[r2SCAN+rVV10] C10H6Cl6N2Zn (space group P-4b2): 1s orbital population per H atom (occupied states) = 0.7, DOS-weighted average of E − E_VBM over occupied H 1s states = -5.77 eV, 3p orbital population per Cl atom (occupied states) = 5.3, DOS-weighted average of E − E_VBM over occupied Cl 3p states = -2.16 eV